Simulation summary

Compound, System, Method, Remark, Result
amorphous In-Zn oxide (In:Zn = 2:1), "In atom (bonded to 5 O and 1 H; to 6 O without the defect; 1.96 Å from the defect) at interstitial H (charge -1; as H on metal; nearest metals In at 1.8 Å, In at 2.0 Å, Zn at 2.9 Å, Zn at 3.1 Å and In at 3.4 Å)", r2SCAN, "such values missed their lab check, which had only other elements; a learned potential made the glass; usually not the lowest form at this charge", ¹¹⁵In NMR quadrupolar coupling parameter C_Q -118 MHz; quadrupolar asymmetry parameter η_Q 0.82
amorphous In-Ga-O with In:Ga = 1:2, "In atom (bonded to 6 O; 3.89 Å from the defect) at an O vacancy (charge 0; the missing O was bonded to 2 In and 1 Ga; nearest metals In at 1.6 Å, Ga at 1.8 Å, In at 2.7 Å, Ga at 3.0 Å and Ga at 3.3 Å)", HSE06 on r2SCAN geometries, "such values missed their lab check, which had only other elements; a learned potential made the glass", ¹¹⁵In NMR quadrupolar coupling parameter C_Q -199 MHz
non-crystalline In2O3, "In atom (bonded to 6 O at 2.13 to 2.29 Å), pristine structure from quench run 7", HSE06 on r2SCAN geometries, "such values missed their lab check, which had only other elements; a learned potential made the glass", ¹¹⁵In NMR quadrupolar coupling parameter C_Q 175 MHz
amorphous In-Zn-O with In:Zn = 5:1, "In atom (bonded to 6 O; 3.51 Å from the defect) at interstitial H (charge -1; as a hydroxyl; nearest metals Zn at 2.6 Å, In at 2.6 Å, In at 2.7 Å, In at 2.8 Å and In at 2.8 Å)", r2SCAN, "such values missed their lab check, which had only other elements; a learned potential made the glass; it may ionize in a larger cell; metals trap two of the electrons, and in HSE06 such forms are almost never as stable as charge +1; includes a lasting rearrangement of the glass", ¹¹⁵In NMR quadrupolar coupling parameter C_Q -116 MHz; quadrupolar asymmetry parameter η_Q 0.68
a-InGaZnO (In:Ga:Zn = 3:1:1), "In atom (bonded to 4 O; to 5 O without the defect; 3.67 Å from the defect) at interstitial H (charge +1; as a hydroxyl; nearest metals Ga at 2.4 Å, Zn at 2.4 Å, Zn at 2.7 Å, In at 3.0 Å and In at 3.2 Å)", r2SCAN, "such values missed their lab check, which had only other elements; a learned potential made the glass", ¹¹⁵In NMR quadrupolar coupling parameter C_Q 380 MHz; quadrupolar asymmetry parameter η_Q 0.85
a-InGaZnO (In:Ga:Zn = 10:1:1), "In atom (bonded to 5 O; 3.69 Å from the defect) at interstitial H (charge -1; as H on metal; nearest metals Zn at 1.9 Å, Ga at 2.0 Å, In at 2.1 Å, In at 3.1 Å and In at 3.1 Å)", HSE06 on r2SCAN geometries, "such values missed their lab check, which had only other elements; a learned potential made the glass; usually not the lowest form at this charge", ¹¹⁵In NMR quadrupolar coupling parameter C_Q 155 MHz
amorphous In-Ga-O with In:Ga = 1:1, "In atom (bonded to 5 O; 2.99 Å from the defect) at an O vacancy holding two H (charge +2; as one H on metal and a hydroxyl; the missing O was bonded to 2 In and 2 Ga; nearest metals Ga at 2.0 Å, In at 2.3 Å, Ga at 2.3 Å, In at 3.0 Å and In at 3.3 Å)", r2SCAN, "such values missed their lab check, which had only other elements; a learned potential made the glass; the sign means little, as η is near 1", ¹¹⁵In NMR quadrupolar coupling parameter C_Q 242 MHz; quadrupolar asymmetry parameter η_Q 0.98
a-InGaZnO (In:Ga:Zn = 4:1:1), "In atom (bonded to 6 O; 3.56 Å from the defect) at an O vacancy (charge +2; the missing O was bonded to 3 In and 2 Zn; nearest metals In at 2.3 Å, Zn at 2.5 Å, In at 2.5 Å, Zn at 2.5 Å and In at 2.6 Å)", r2SCAN, "such values missed their lab check, which had only other elements; a learned potential made the glass; includes a lasting rearrangement of the glass", ¹¹⁵In NMR quadrupolar coupling parameter C_Q 90 MHz; quadrupolar asymmetry parameter η_Q 0.52
amorphous In-Zn-O with In:Zn = 1:2, "In atom (bonded to 6 O; 3.12 Å from the defect) at an O vacancy with one H 4.2 Å away (charge -1; as H on metal; the missing O was bonded to 2 In and 2 Zn; the metals nearest to the vacant site are In at 1.6 Å, Zn at 2.0 Å, Zn at 2.5 Å, In at 3.1 Å and Zn at 3.3 Å)", r2SCAN, "such values missed their lab check, which had only other elements; a learned potential made the glass; it may ionize in a larger cell; metals trap two of the electrons, and in HSE06 such forms are almost never as stable as charge +1", ¹¹⁵In NMR quadrupolar coupling parameter C_Q 168 MHz; quadrupolar asymmetry parameter η_Q 0.49
amorphous In-Ga-O with In:Ga = 2:1, "In atom (neighbours O at 2.04, 2.13, 2.24, 2.27 and 2.30 Å; H at 1.84 Å; nearest metal In at 3.18 Å; 1.84 Å from the defect) at interstitial H (charge -1; as H on metal; nearest metals In at 1.8 Å, In at 2.0 Å, Ga at 2.7 Å, In at 3.5 Å and In at 3.6 Å)", HSE06 on r2SCAN geometries, "such values missed their lab check, which had only other elements; a learned potential made the glass; usually not the lowest form at this charge; includes a lasting rearrangement of the glass", ¹¹⁵In NMR quadrupolar coupling parameter C_Q -273 MHz; quadrupolar asymmetry parameter η_Q 0.80
amorphous In-Ga oxide (In:Ga = 3:1), "In atom (bonded to 5 O; to 6 O without the defect; 3.01 Å from the defect) at interstitial H (charge -1; as H on metal; nearest metals In at 1.7 Å, In at 2.0 Å, In at 3.0 Å, In at 3.3 Å and In at 3.4 Å)", HSE06 on r2SCAN geometries, "such values missed their lab check, which had only other elements; a learned potential made the glass; usually not the lowest form at this charge", ¹¹⁵In NMR quadrupolar coupling parameter C_Q -223 MHz